Simulation summary

Sr<sub>4</sub>Ti<sub>3</sub>Nb<sub>2</sub>O<sub>15</sub> (01-18) (R-3m, rhombohedral) / r2SCAN / surface energy: 1.16 J/m²
LaCeLuPN<sub>5</sub> (011) (Fmmm, orthorhombic) / r2SCAN / surface energy: 1.60 J/m²
Mg<sub>2</sub>SnI<sub>6</sub> (10-14) (R3m, rhombohedral) / r2SCAN+rVV10 / surface energy: 0.18 J/m²
Hf5Si3N (P63/mcm), (11-22) surface / PBEsol / surface energy: 2.17 J/m²